orthorhombic VMoCu14 in Imm2, orthorhombic, on the lattice of VMoNi14 / hybrid DFT (HSE06) / density of states N(E) averaged over approximately EF ± 0.4 eV: 0.258 states/eV per atom / spin polarisation of the electronic states near the Fermi level: -5.08 % / maximum local spin moment: 2.112 μB
trigonal NbW3S3Se5 in P3m1, trigonal / r2SCAN+D3(BJ) / density of states N(E) averaged over approximately EF ± 0.4 eV: 0.216 states/eV per atom
orthorhombic TaV3Ir2Co4 in Pmn2_1, orthorhombic / DFT (r2SCAN) / density of states N(E) averaged over approximately EF ± 0.4 eV: 0.898 states/eV per atom
SrBeSi in Pnma / TASK / density of states N(E) averaged over approximately EF ± 0.4 eV: 0.163 states/eV per atom
rhombohedral TiW3S6Se2 in R-3m, rhombohedral / AM05 / density of states N(E) averaged over approximately EF ± 0.4 eV: 0.505 states/eV per atom
NbPt3S8 in P-3m1 / GFN1-xTB (tight binding) (remark: doubtful: it relaxed to a cell whose proportions differ from the given one's by over 8%) / density of states N(E) averaged over approximately EF ± 0.4 eV: 0.610 states/eV per atom
rhombohedral Sr3Cr2O8 in R-3m, rhombohedral / DFT (r2SCAN) / density of states N(E) averaged over approximately EF ± 0.4 eV: 0.381 states/eV per atom / spin polarisation of the electronic states near the Fermi level: 100 % / maximum local spin moment: 1.002 μB
tetragonal Ta12Os3Ru in I4/mmm, tetragonal / DFT-PBEsol / density of states N(E) averaged over approximately EF ± 0.4 eV: 0.508 states/eV per atom
trigonal Ta2VSnSe8 in P3m1, trigonal / TM / density of states N(E) averaged over approximately EF ± 0.4 eV: 0.475 states/eV per atom / spin polarisation of the electronic states near the Fermi level: 33.66 % / maximum local spin moment: 1.307 μB
orthorhombic AuLi2 in Pnma, orthorhombic / hybrid DFT (HSE06) / density of states N(E) averaged over approximately EF ± 0.4 eV: 0.252 states/eV per atom
ZrTaSn2Te8 in P2/m / rev-vdW-DF2 / density of states N(E) averaged over approximately EF ± 0.4 eV: 0.535 states/eV per atom
monoclinic AgNiF4 in P2_1/c, monoclinic, spins up-up-down-down / DFT (r2SCAN) / density of states N(E) averaged over approximately EF ± 0.4 eV: 0.562 states/eV per atom / maximum local spin moment: 1.501 μB / energy relative to the FM-initialized state: 122.9 meV per Ni atom
YFeCd5 in P4/mmm, -0.8% biaxial strain in the (110) plane / HSE12 (remark: not the ground state) / density of states N(E) averaged over approximately EF ± 0.4 eV: 0.408 states/eV per atom / maximum local spin moment: 3.172 μB
HfWSi2C4 in P3m1, P3m1 order with 20% unlike pairs / DFT (r2SCAN) / density of states N(E) averaged over approximately EF ± 0.4 eV: 0.336 states/eV per atom
tetragonal Pd2PtNi9 in P4/mmm, tetragonal, on the lattice of Fe2PtNi9 / DFT-PBEsol / density of states N(E) averaged over approximately EF ± 0.4 eV: 1.464 states/eV per atom / spin polarisation of the electronic states near the Fermi level: -52.96 % / maximum local spin moment: 0.674 μB
Ti10B5CSi4 in Pm, +1% uniaxial strain along [100] / DFT-PBEsol / density of states N(E) averaged over approximately EF ± 0.4 eV: 0.489 states/eV per atom / energy difference ΔE with respect to the unstrained lattice: 0.466 meV per atom / uniaxial stress (tension positive): 1.544 GPa